First-principles data

With MACE-MPA-0 (machine-learned potential), we obtain for a gallium atom occupying a lead lattice site (Ga(Pb)) (11-fold site) in Pb5Ba3 in Cmcm (1 of 20 replaced) a substitution energy E_sub of 0.1 eV.
Calculations on Ru6Cu2Ni in Immm with PET-OMat-S (machine-learned potential) yield a formation energy per atom of 0.1 eV per atom.
Calculations on Mo5Nb2Ta in I4/mmm with vdW-DF2 yield a DOS near EF (about ±0.4 eV) of 0.599 states/eV per atom.
Calculations on a neutral bismuth self-interstitial (Bi(i)) in BiLa4AsSe2 in P2/m (32 atoms per supercell, pure elements as reference) with PBEsol yield an E_f of 2.8 eV.
Calculations on a (10-11)-oriented Al3ZnMg3 surface in P63/m (7.7 Å thin film) with vdW-DF2 yield a work function of 4.2 eV.
Calculations on an antimony atom occupying a titanium lattice site (Sb(Ti)) in cubic Laves phase Co2Ti (1 of 16 replaced) with MACE-MPA-0 (machine-learned potential) yield a substitution energy E_sub of 1.2 eV.
Calculations on Zn3CaPS2Cl in Immm with PBEsol yield a formation energy per atom of -0.7 eV per atom.
With HSE06, we obtain for a hafnium atom occupying a strontium lattice site (Hf(Sr)) (site 2 of 2) in Al2TaSr3O9 in P-3m1 (1 of 9 replaced) a DOS near EF (about ±0.4 eV) of 0.257 states/eV per atom.
Calculations on VNb5 in C2/m with PET-MAD-S 1.6 (machine-learned potential) yield a Hill shear modulus of 13.56 GPa, a Young's modulus (Voigt–Reuss–Hill average) of 39.24 GPa, a Poisson's ratio (Voigt–Reuss–Hill average) of 0.447, an aggregate compressional wave velocity VP of 4.149 km s⁻¹, a polycrystalline transverse sound velocity of 1.289 km s⁻¹ and a θD from the mean sound velocity of 168.4 K.
Calculations on an indium atom occupying a zinc lattice site (In(Zn)) (next to 4 Ag, 2 Al and 6 Zn) in AlZn5Ag2 in I4/mmm (1 of 20 replaced) with r2SCAN+SOC (remark: doubtful: it includes the strain energy of another functional's geometry) yield a substitution energy E_sub of 0.5 eV.
With HSE06, we obtain for a neutral phosphorus vacancy (V(P)) (site 1 of 4) in NbTa3P4 in Pmm2 (32 atoms per supercell, pure elements as reference) (remark: doubtful: it includes the strain energy of another functional's geometry) an E_f of 4.7 eV.
Calculations on a hafnium atom occupying a scandium lattice site (Hf(Sc)) (12-fold site) in Sc4O in Pm-3m (1 of 32 replaced) with PBEsol yield a DOS near EF (about ±0.4 eV) of 1.343 states/eV per atom.
Calculations on TaNbMoRh in F-43m with rev-vdW-DF2 yield a DOS near EF (about ±0.4 eV) of 0.919 states/eV per atom.
With PBEsol, we obtain for Au4Pt in I4/m a DOS near EF (about ±0.4 eV) of 0.359 states/eV per atom.
Calculations on Zn2CaSb2 in Amm2 with HSE06 yield a DOS near EF (about ±0.2 eV) of 0.048 states/eV per atom.
With PBEsol, we obtain for Pb substituting for Ga in Sr6RhGa2 in P31m (1 in 6) a substitution energy E_sub of -0.7 eV.
With r2SCAN+rVV10, we obtain for neutral antisite silicon on the nitrogen sublattice (Si(N)) (next to 1 Ge) in Sn3GeSi2N8 in R3m (supercell of 28 atoms) a calculated highest occupied to lowest unoccupied eigenvalue gap of 0.000 eV.
Calculations on Ta substituting for V in ZrNbV4 in F-43m (1 in 16) with r2SCAN+rVV10 yield a DOS near EF (about ±0.4 eV) of 1.539 states/eV per atom.
With r2SCAN, we obtain for a (0 1 0)-oriented Zn2CdRb2S4 surface in C2/m (7.7 Å thin film) an E_vac − E_VBM of 5.0 eV.
With rev-vdW-DF2, we obtain for a 2D sheet of Pt2SnSe6 in P-31m (1-layer-thick film) an E_vac − E_VBM of 6.0 eV.
Calculations on a gallium atom occupying a tellurium lattice site (Ga(Te)) in γ-tellurium(IV) oxide in P212121 (1 of 8 replaced) with MVS yield a net spin magnetisation per cell of 1.001 Bohr magnetons and a maximum site-projected spin moment of 0.232 Bohr magnetons.
Calculations on a neutral mercury vacancy (V(Hg)) (site 2 of 3) in ZnHgSSe in Cm (48 atoms per supercell, pure elements as reference) with PBEsol (remark: doubtful) yield an E_f of 1.2 eV.
Calculations on a phosphorus atom occupying a tellurium lattice site (P(Te)) in Cu3MoTe4 in P-43m (1 of 16 replaced) with r2SCAN+SOC yield a DOS near EF (about ±0.4 eV) of 0.627 states/eV per atom.
Calculations on a (110) film of Ba2SrZn (about 8 Å thick) with PBEsol yield a unit-cell parameter a of 5.697 Å, a lattice parameter b of 10.50 Å, a mean NN distance of 3.507 Å and a separation of the outermost nuclei along the surface normal of 6.163 Å.